DFT results

r²SCAN run on Mg2NbPd3Sb3 (Cc, no. 9) finished: dNN(Nb–Pd) = 2.63 Å, dNN(Pd–Sb) = 2.69 Å, dNN(Mg–Pd) = 2.73 Å
r²SCAN run on Mg4NiBi (Immm) finished: nearest-neighbour Ni–Ni distance = 2.29 Å, dNN(Mg–Ni) = 2.50 Å, dNN(Mg–Bi) = 3.00 Å